cubic Co1 Ni1 Si1 [F-43m, #216], Mn_Ni defect, 1 out of 8 | DFT (PBEsol) | average DOS within approximately ±0.4 eV of the Fermi level 1.188 states/eV per atom | spin polarization around the Fermi energy -38.78 % | largest atomic spin magnetic moment 1.155 μ_B